Computed values

## ordered Hf0.5Zr0.5O2 in #7, V_O–Si_Hf center, polar orthorhombic phase, Hf and Zr in alternate (001) planes, charge 0, at a 3-fold site of O, C1 symmetry, atom: the defect's Si, with 3 O and 1 Hf as neighbours
DFT-r2SCAN results
remark: the structure may be metastable in r2SCAN
on-site force constant (stiffest axis, with all other atoms held): 26.9 eV/Å²
on-site force constant (middle axis, with all other atoms held): 24.5 eV/Å²
on-site force constant (softest axis, with all other atoms held): 11.6 eV/Å²

## 3C-silicon carbide in #216, B_Si–B_C center, 3C polytype, charge 0, C3v symmetry, atom: the defect's B nearest to C, with 3 C as neighbours
DFT-r2SCAN results
on-site force constant (stiffest axis, with all other atoms held): 21.7 eV/Å²
on-site force constant (middle axis, with all other atoms held): 21.6 eV/Å²
on-site force constant (softest axis, with all other atoms held): 14.1 eV/Å²

## ferroelectric orthorhombic hafnia, Ta_Hf–Si_Hf center, charge -1, C1 symmetry, atom: the defect's Si, with 3 O as neighbours
DFT-r2SCAN results
on-site force constant (stiffest axis, with all other atoms held): 20.2 eV/Å²
on-site force constant (middle axis, with all other atoms held): 16.0 eV/Å²
on-site force constant (softest axis, with all other atoms held): 13.4 eV/Å²

## diamond (carbon), F_C, charge -2, C1 symmetry, atom: the defect's F, with 1 C as neighbours
DFT-r2SCAN results
on-site force constant (stiffest axis, with all other atoms held): 56.1 eV/Å²
on-site force constant (middle axis, with all other atoms held): 11.2 eV/Å²
on-site force constant (softest axis, with all other atoms held): 8.20 eV/Å²

## bixbyite indium(III) oxide, Sn_In–N_O center, charge 0, C1 symmetry, atom: the defect's N, with 1 Sn and 3 In as neighbours
DFT-r2SCAN results
on-site force constant (stiffest axis, with all other atoms held): 23.4 eV/Å²
on-site force constant (middle axis, with all other atoms held): 14.9 eV/Å²
on-site force constant (softest axis, with all other atoms held): 12.5 eV/Å²

## hexagonal boron nitride, O_N–O_N center, at the measured lattice, charge -1, C1 symmetry, atom: the defect's O with the shorter distance to its nearest B, with 2 B as neighbours
DFT-r2SCAN results
on-site force constant (stiffest axis, with all other atoms held): 54.1 eV/Å²
on-site force constant (middle axis, with all other atoms held): 27.8 eV/Å²
on-site force constant (softest axis, with all other atoms held): 6.11 eV/Å²

## monoclinic ZrO2 in P21/c, Cl on O's site next to Sc on Zr's site, charge +2, at a 3-fold site of O, C1 symmetry, atom: the defect's Cl, with 1 O, 1 Sc and 2 Zr as neighbours
DFT-r2SCAN results
on-site force constant (stiffest axis, with all other atoms held): 16.7 eV/Å²
on-site force constant (middle axis, with all other atoms held): 15.2 eV/Å²
on-site force constant (softest axis, with all other atoms held): 6.43 eV/Å²

## hexagonal lanthana in #164, Si_La–N_O center, charge +2, at a 4-fold site of O, C1 symmetry, atom: the defect's Si, with 3 O and 1 N as neighbours
DFT-r2SCAN results
on-site force constant (stiffest axis, with all other atoms held): 42.7 eV/Å²
on-site force constant (middle axis, with all other atoms held): 35.9 eV/Å²
on-site force constant (softest axis, with all other atoms held): 31.8 eV/Å²

## zinc-blende InP in F-43m, Si on In's site next to a vacancy of In, charge -1, C1 symmetry, atom: the defect's Si, with 4 P as neighbours
DFT-r2SCAN results
remark: a nearby empty level may soften the modes too much
on-site force constant (stiffest axis, with all other atoms held): 13.7 eV/Å²
on-site force constant (middle axis, with all other atoms held): 10.9 eV/Å²
on-site force constant (softest axis, with all other atoms held): 10.7 eV/Å²

## germanium-I, F_i–C_Ge center, at the measured lattice, charge -1, C2v symmetry, atom: the defect's F, with 4 Ge and 1 C as neighbours
DFT-r2SCAN results
remark: the cell may be too small
on-site force constant (stiffest axis, with all other atoms held): 4.08 eV/Å²
on-site force constant (middle axis, with all other atoms held): 3.95 eV/Å²
on-site force constant (softest axis, with all other atoms held): 3.60 eV/Å²

## wurtzite gallium(III) nitride in #186, S_N–Mn_Ga center, charge 0, Cs symmetry, atom: the defect's S, with 3 Ga and 1 Mn as neighbours
DFT-r2SCAN results
on-site force constant (stiffest axis, with all other atoms held): 17.4 eV/Å²
on-site force constant (middle axis, with all other atoms held): 17.1 eV/Å²
on-site force constant (softest axis, with all other atoms held): 14.5 eV/Å²